Formula	Space group	System	Functional	Remark	Result
B$_{3}$N$_{2}$Sb	Fmm2	-	SOGGA	doubtful: it includes the strain energy of another functional's geometry	energy of formation 0.0 eV/atom
AuAg6	R-3m	at 10 GPa	PBEsol	-	volume 16 Å³/atom
Ti4ZnRh	P4/nmm	-0.75% uniaxial strain along [110]	r2SCAN	-	mean transverse strain 0.274 %
FeMg$_{2}$O$_{6}$Ru	R3	R3 ordering, 100% unlike pairs	HSE06	doubtful: the run may have ended in a false, metastable or unconverged electronic or spin state	net moment 0.4 μB/atom